DFT results

SrCuScTe3 in #63 by r²SCAN → calculated density 5.71 g cm⁻³, E_compound − E_competing phases -3 meV/atom, cohesive energy 4.05 eV atom⁻¹
LiPbI3 in P21/m by r2SCAN+rVV10 → calculated density 5.12 g cm⁻³, E_compound − E_competing phases 19 meV/atom, cohesive energy 2.78 eV atom⁻¹
hexagonal MoSi2 by r²SCAN → calculated density 6.33 g cm⁻³, E_compound − E_competing phases 30 meV/atom, cohesive energy 5.43 eV atom⁻¹; vs observed: density 6.29 g/cm³ (C40, hexagonal, X-ray)
SrCa3V4O12 in Pm by r2SCAN+U → calculated density 4.57 g cm⁻³, E_compound − E_competing phases 20 meV/atom
orthorhombic ZnSiN2 in Pna21 by r²SCAN → calculated density 4.91 g cm⁻³, E_compound − E_competing phases -207 meV/atom, cohesive energy 4.88 eV atom⁻¹
Nb6Mo5Ru in #71 by r²SCAN → calculated density 9.53 g cm⁻³, E_compound − E_competing phases -7 meV/atom, cohesive energy 6.28 eV atom⁻¹, density of states at the Fermi energy 0.55 per eV per atom
LuScO2I2 in #12 by r2SCAN+rVV10 → calculated density 5.93 g cm⁻³, E_compound − E_competing phases 6 meV/atom, cohesive energy 5.76 eV atom⁻¹
SrSn2As2 in #166 by r2SCAN+rVV10 → calculated density 5.73 g cm⁻³, E_compound − E_competing phases -30 meV/atom, cohesive energy 3.65 eV atom⁻¹, density of states at the Fermi energy 0.02 per eV per atom
Mo3N2 in R-3m by r²SCAN → calculated density 9.36 g cm⁻³, E_compound − E_competing phases 13 meV/atom, cohesive energy 5.71 eV atom⁻¹, density of states at the Fermi energy 0.51 per eV per atom
V3AsTe3 in #176, spin polarization neglected by r²SCAN → calculated density 6.61 g cm⁻³, cohesive energy 3.81 eV atom⁻¹, density of states at the Fermi energy 0.736 per eV per atom
ScOsP in #189 by r²SCAN → calculated density 9.86 g cm⁻³, cohesive energy 6.27 eV atom⁻¹, density of states at the Fermi energy 0.31 per eV per atom
Ca2PrPd3 in #65 by r2SCAN+rVV10 → calculated density 6.78 g cm⁻³, E_compound − E_competing phases 11 meV/atom, density of states at the Fermi energy 0.40 per eV per atom
Cu16CoGa15Se24S8 in #1 by r²SCAN → calculated density 5.31 g cm⁻³, E_compound − E_competing phases 6 meV/atom, cohesive energy 3.62 eV atom⁻¹, density of states at the Fermi energy 0.17 per eV per atom
zinc-blende CdTe in F-43m, no spin by r2SCAN+rVV10 → calculated density 5.75 g cm⁻³, cohesive energy 2.43 eV atom⁻¹; vs observed: CdTe (F-43m): density 5.849 g/cm³; CdTe (β, F-43m): cohesive energy 2.08 eV per atom (298 K)
Ti5NbC4 in #12 by r²SCAN → calculated density 5.13 g cm⁻³, E_compound − E_competing phases 75 meV/atom, cohesive energy 6.83 eV atom⁻¹, density of states at the Fermi energy 0.58 per eV per atom
Tl5Re6Se8Cl7 in #161 by r2SCAN+rVV10 → calculated density 7.57 g cm⁻³, E_compound − E_competing phases -1 meV/atom, cohesive energy 4.32 eV atom⁻¹
Ti8W56Ga in #160, spin polarization neglected by r²SCAN → calculated density 17.29 g cm⁻³, cohesive energy 7.42 eV atom⁻¹, density of states at the Fermi energy 0.413 per eV per atom
YNiGa in #62 by r2SCAN+rVV10 → calculated density 6.83 g cm⁻³, E_compound − E_competing phases -28 meV/atom, cohesive energy 4.76 eV atom⁻¹, density of states at the Fermi energy 0.59 per eV per atom
Ba3SeO6 in #12 by r²SCAN → calculated density 6.15 g cm⁻³, E_compound − E_competing phases 2 meV/atom, cohesive energy 4.79 eV atom⁻¹
NbCoSn in #216 by r2SCAN+rVV10 → calculated density 8.69 g cm⁻³, E_compound − E_competing phases -145 meV/atom, cohesive energy 5.40 eV atom⁻¹; vs observed: density 8.51 g/cm³ (half-Heusler, polycrystal, 99.86% dense, spark plasma sintered, Archimedes)
ZrTiGe in #129, spin polarization neglected by r²SCAN → calculated density 6.46 g cm⁻³, cohesive energy 5.56 eV atom⁻¹, density of states at the Fermi energy 0.806 per eV per atom
LiCu7P8N16 in I-4 by B3LYP → calculated density 4.87 g cm⁻³, E_compound − E_competing phases 23 meV/atom
CsSmW2O8 in #15 by r²SCAN → calculated density 7.64 g cm⁻³, E_compound − E_competing phases -23 meV/atom
MnSc2S4 in Fd-3m by r²SCAN → calculated density 3.04 g cm⁻³, E_compound − E_competing phases -14 meV/atom, cohesive energy 5.20 eV atom⁻¹; vs observed: density 3.03 g/cm³ (spinel, X-ray density, X-ray diffraction)